{"formula": "Al₃CoO₆", "sg": "R3̄", "xc": "r2SCAN", "density [g/cc]": 4.60, "energy relative to the most stable decomposition products [meV/atom]": 26, "atomisation energy per atom [eV atom⁻¹]": 6.04}